{"compound": "Zr2NiGe", "space_group": "P2_1/m, monoclinic", "method": "the RPA on the bulk modulus (on r²SCAN's orbitals)", "bulk modulus K calculated within the RPA [GPa]": 144.1}
{"compound": "Sc5GeS5", "space_group": "C2/m, monoclinic", "method": "the RPA on the bulk modulus (on r²SCAN's orbitals)", "bulk modulus K calculated within the RPA [GPa]": 85.7}
{"compound": "CaTeF6", "space_group": "Fm-3m, cubic", "method": "the RPA on the bulk modulus (on r²SCAN's orbitals)", "bulk modulus K calculated within the RPA [GPa]": 56.6}
{"compound": "TiSn2O6", "space_group": "P42/mnm", "method": "the RPA on the bulk modulus (on r²SCAN's orbitals)", "bulk modulus K calculated within the RPA [GPa]": 218}
{"compound": "ScNiSi3", "space_group": "Cmmm, orthorhombic", "method": "the RPA on the bulk modulus (on r²SCAN's orbitals)", "bulk modulus K calculated within the RPA [GPa]": 129}
{"compound": "ordered Mg0.25Zn0.75S", "space_group": "P-43m, cubic", "method": "the RPA on the bulk modulus (on r²SCAN's orbitals)", "bulk modulus K calculated within the RPA [GPa]": 73.3}
{"compound": "BiScO4", "space_group": "Cmmm, orthorhombic", "method": "the RPA on the bulk modulus (on r²SCAN's orbitals)", "bulk modulus K calculated within the RPA [GPa]": 162.4}
{"compound": "Y2SbO2", "space_group": "I4/mmm, tetragonal", "method": "the RPA on the bulk modulus (on r²SCAN's orbitals)", "bulk modulus K calculated within the RPA [GPa]": 82}